First-principles data

triclinic CdHg2MgSe4 in No. 2, biaxially strained by +1.2% in the (010) plane by DFT-r2SCAN -> volume 27 Å³ per atom
LaLuBi2 in P4/mmm by PET-OMat-S (machine-learned potential) -> formation energy -0.8 eV per atom
BaAu2GeS2Se2 in P21212 by mBEEF (remark: doubtful: it includes the strain energy of another functional's geometry) -> formation energy -0.8 eV per atom
As2Se5 in C2/m by DFT (LDA) (remark: doubtful: it includes the strain energy of another functional's geometry) -> formation energy 0.0 eV per atom
monoclinic Cd5Hg2STe6 in No. 8, biaxially strained by -2.4% in the (001) plane by DFT-HSE06 -> theoretical smallest direct gap 0.961 eV, energy relative to the unstrained cell 6.783 meV/atom, mean in-plane stress, positive in tension -1.365 GPa
Ta2TiMoSi4 in Pmm2 by DFT-r2SCAN -> lattice constant a 2.998 Å, lattice constant b 7.913 Å, lattice constant c 5.159 Å, density 8.386 g/cm³, mean distance to the nearest neighbour 2.589 Å, shortest distance from Mo to its first shell of neighbours 2.555 Å
rhombohedral HgSeSnTe in No. 160 by rVV10 -> density of states within about 0.2 eV of the Fermi level 0.432 states/eV per atom, mean Fermi velocity 6.853 10⁵ m/s
orthorhombic CuNi2Ti5 in No. 44 by DFT-PBEsol -> formation energy -0.1 eV per atom